First-principles data

At the SevenNet-l3i5 (machine-learned potential) level, Br1 Pb1 S2 Sb1 (space group C2/m, no. 12) (+2% strain along [100], no Poisson relaxation) shows an energy relative to the unstrained cell of 1.337 meV/atom and a uniaxial stress, positive in tension of 0.686 GPa.

According to PET-OMat-S (machine-learned potential), Nb1 O8 Ru1 V2 (space group Cm, no. 8) (+2.25% strain applied along the [001] axis) has an energy relative to the unstrained cell of 3.551 meV/atom and a uniaxial stress, positive in tension of 3.788 GPa.

According to DFT (PBEsol), beta-sodium disulfide (under biaxial strain of +1% in the (0001) plane) has an energy relative to the unstrained cell of 0.608 meV/atom and a mean in-plane stress, positive in tension of 0.728 GPa.

According to MACE-MPA-0 (machine-learned potential), Ag2 Co5 Cu1 (space group P3m1, no. 156) (biaxially strained by -2.25% in the (0001) plane, cell otherwise fixed) has an energy relative to the unstrained cell of 17.12 meV/atom and a mean in-plane stress, positive in tension of -9.988 GPa.

According to SevenNet-l3i5 (machine-learned potential), TaNbC2 (space group P4/mmm) (-1.5% biaxial strain in the (110) plane) has an energy relative to the unstrained cell of 12.18 meV/atom and a mean in-plane stress, positive in tension of -11.93 GPa.

At the DFT-LDA level, Mo1 O6 W1 (space group P4mm, no. 99) (under biaxial strain of +2% in the (001) plane) shows an energy relative to the unstrained cell of 15.86 meV/atom and a mean in-plane stress, positive in tension of 9.192 GPa.

According to optB88-vdW, Co1 Mn1 Ni6 (space group P4/mmm, no. 123) (biaxially strained by +1.6% in the (001) plane, cell otherwise fixed) (remark: doubtful: it includes the strain energy of another functional's geometry) has an energy relative to the unstrained cell of -9.781 meV/atom.

At the DFT (PBEsol) level, InGa3N4 (space group P3m1) (+1% biaxial strain in the (0001) plane, other dimensions held) shows an energy relative to the unstrained cell of 2.845 meV/atom and a mean in-plane stress, positive in tension of 3.846 GPa.

At the DFT (PBEsol) level, Na3Li3CdBr8 (space group C2/m) (+1.5% biaxial strain in the (100) plane) shows an energy relative to the unstrained cell of 1.376 meV/atom and a mean in-plane stress, positive in tension of 0.582 GPa.

At the r2SCAN meta-GGA level, Ge2 Si1 (space group P3m1, no. 156) (+1% strain applied along the [11-20] axis) shows an energy relative to the unstrained cell of 0.991 meV/atom and a uniaxial stress, positive in tension of 1.598 GPa.

At the PET-OMat-S (machine-learned potential) level, NiCu5 (space group P4/mmm) (+1% uniaxial strain along [100], other dimensions held) shows an energy relative to the unstrained cell of 0.866 meV/atom and a uniaxial stress, positive in tension of 2.337 GPa.

At the GFN1-xTB (tight binding) level, Al2 As1 P1 (space group R3m, no. 160) (under biaxial strain of +1.2% in the (0001) plane) shows an energy relative to the unstrained cell of 2.719 meV/atom and a mean in-plane stress, positive in tension of 1.654 GPa.

At the PET-OMat-S (machine-learned potential) level, Ni1 Pt1 Si2 (space group Pmc21, no. 26) (under biaxial strain of -1% in the (010) plane) shows an energy relative to the unstrained cell of 2.181 meV/atom and a mean in-plane stress, positive in tension of -2.643 GPa.

At the EAM (force field) level, B2 CoAl (space group Pm-3m) (+0.5% biaxial strain in the (110) plane) shows an energy relative to the unstrained cell of 0.588 meV/atom and a mean in-plane stress, positive in tension of 1.704 GPa.

At the DFT (PBE) level, Al2 As1 Sb1 (space group R3m, no. 160) (+1% strain applied along the [11-20] axis) shows an energy relative to the unstrained cell of 0.688 meV/atom and a uniaxial stress, positive in tension of 0.841 GPa.

At the GFN1-xTB (tight binding) level, Si1 Sn1 (space group Fm-3m, no. 225) (under biaxial strain of -1.5% in the (001) plane) shows an energy relative to the unstrained cell of 8.535 meV/atom and a mean in-plane stress, positive in tension of -4.871 GPa.